First-principles data

rutile GeO2 [P42/mnm], vacancy of Ge, charge -2, spin 1, about Ci symmetry, nucleus: Ge with 6 O at 1.74 to 1.96 Å, 1.9 Å from the atom with the most spin, mean of 2 alike; r²SCAN on HSE06 geometries (remark: the isotropic part lacks core polarization); a_iso(⁷³Ge) 5.79 MHz; ⁷³Ge anisotropic hf coupling A_aniso (A∥ = A_iso + 2A_aniso) 0.15 MHz